First-principles data

[r2SCAN] zinc-blende cadmium selenide (space group F-43m) (remark: without LO-TO splitting): ω_max(Γ) = 163 1/cm [expt.: zone-centre TO phonon = 169 cm⁻¹ (zincblende, 300 K)]
[PBEsol] Ag2ZnO4 (space group I41/amd), on the lattice of Cu2ZnO4 (remark: without LO-TO splitting): ω_max(Γ) = 710 1/cm
[PBE] AgInCuSn (space group Pm) (remark: without LO-TO splitting): ω_max(Γ) = 177 1/cm
[MACE-MPA-0 (machine-learned potential)] In2SbAs (space group P-4m2), -1.5% uniaxial strain along [001] (remark: without LO-TO splitting): ω_max(Γ) = 202 1/cm